{"formula": "monoclinic Na4Zr2Se3S3", "sg": "Cm", "xc": "vdW-DF-cx", "remark": "doubtful: it includes the strain energy of another functional's geometry", "enthalpy of formation [eV/atom]": -1.37}
{"formula": "TaRhIr2", "sg": "P4/mmm", "xc": "r²SCAN", "enthalpy of formation [eV/atom]": -0.72}
{"formula": "MnP-type ZrTe", "sg": "Pnma", "xc": "optB88-vdW", "enthalpy of formation [eV/atom]": -0.96}
{"formula": "tetragonal Zr2RhAu", "sg": "P4/mmm", "xc": "HSE06", "remark": "doubtful: it includes the strain energy of another functional's geometry", "enthalpy of formation [eV/atom]": -0.59}